First-principles data

[r2SCAN on r2SCAN+rVV10 geometries] Ru(0001)-(2×2) with 0.25 ML of O in hcp sites, F atom (bonded to Hf, and to Ru of the surface; one of 2 alike) of intact adsorbed HfF4, coverage 0.99 per nm²: ground-state q_Bader(F) = -0.73 e, Bader atomic charge q(F) in the core-hole final state, hole charge counted = -0.03 e, screening electrons gained by the adsorbate with the core hole (Bader count, which overstates charge transfer) = 0.33
[r2SCAN on r2SCAN+rVV10 geometries] TiN(111) with a mixed O/OH termination (O:OH = 2:1) filling all sites of the next N layer, F atom (bonded to Ti of the surface) of reacted ClF3 (split into Cl (on Ti), 2 × F (on Ti) and HF (with H from the slab, with no bond to the surface)), coverage 1.08 per nm² (remark: an idealized termination; other products may be lower): ground-state q_Bader(F) = -0.61 e, Bader atomic charge q(F) in the core-hole final state, hole charge counted = 0.02 e, screening electrons gained by the adsorbate with the core hole (Bader count, which overstates charge transfer) = 0.43
[r²SCAN] monoclinic HfO2 in P21/c, interstitial F next to interstitial F, charge -2, atom: F with 3 Hf at 2.14 to 2.47 Å and 6 O at 2.25 to 2.60 Å, part of the defect: F Bader charge q (ground state) = -0.80 e
[r2SCAN on r2SCAN+rVV10 geometries] amorphous Al2O3 surface at a coverage of 7.2 F atoms per nm², F atom (bonded to 2 Al of the surface) of reacted NF3 (split into NO (with O from the slab, with no bond to the surface) and 3 × F (on Al)), coverage 0.90 per nm² (remark: one small patch, and a learned potential made the glass; the surface is metastable, as it has a lower form; other products may be lower): ground-state q_Bader(F) = -0.90 e, Bader atomic charge q(F) in the core-hole final state, hole charge counted = -0.08 e, screening electrons gained by the adsorbate with the core hole (Bader count, which overstates charge transfer) = 0.18